First-principles data

CaSc5Ga6 (#12) by r²SCAN -> calcium electric field gradient (Vzz) -0.92 ×10²¹ V/m², η of the EFG at Ca 0.78, magnitude of CQ(Ca) 0.903 MHz, highest-frequency Ca NQR line 0.181 MHz